Simulation summary

formula; system; functional; remark; quadrupole coupling C_Q of ¹⁷O [MHz]; field-gradient asymmetry η
amorphous InGaZnO4; "O atom (bonded to 1 In, 1 Ga and 1 Zn; 2.73 Å from the defect) at interstitial H (charge -1; as a hydroxyl; nearest metals Zn at 2.3 Å, Ga at 2.3 Å, Ga at 2.5 Å, Ga at 2.6 Å and Zn at 2.9 Å)"; DFT (r2SCAN); "such values missed their lab check; a learned potential made the glass; it may ionize in a larger cell; metals trap two of the electrons, and in HSE06 such forms are almost never as stable as charge +1"; -4.55; 0.77